Computed values

PBEsol gives Ti2TaAl3 (space group P-3m1) a bulk modulus of 127 GPa. PBEsol gives CoAl4 (space group No. 166) a lowest optical phonon at the zone centre (negative if imaginary) of 92.27 cm⁻¹.